At the DFT (r2SCAN) level, K6Hg3O [C2/m] shows a shortest distance from Hg to its first shell of neighbours of 2.852 Å and a longest distance from Hg to its first shell of neighbours of 2.852 Å.